Calculated properties

Task: estimate the PET-OMat-S (machine-learned potential) result for Cu1 Ir1 Ru1 [P4/nmm].
Answer: formation energy 0.04 eV/atom

Q: What does optB88-vdW give for As2 Ga7 Sb5 [R3m] (remark: doubtful: it includes the strain energy of another functional's geometry)?
A: The formation energy is -0.17 eV/atom.